Calculations on a phosphorus dopant on an oxygen site (P_O) (site 1 of 4) in CaGa₄O₇ (C2/c) (substitution level 1/14) with DFT (PBEsol) yield a substitutional energy of 5.33 eV.